Crystal	Space group	System	Theory	Result
PbMgC2O6	R-3	-	HISS	elastic modulus C13 62.85 GPa; elastic modulus C33 95.34 GPa; elastic modulus C44 33.09 GPa; isotropic Poisson ratio (VRH) 0.314; longitudinal sound velocity v_l (polycrystalline) 5.353 km/s; polycrystalline transverse sound velocity 2.789 km/s
W2TaMo3	Cmm2	on the lattice of Ti2TaMo3	DFT-r2SCAN	⟨d_NN⟩ 2.714 Å; average W-site bond length (first coordination sphere) 2.880 Å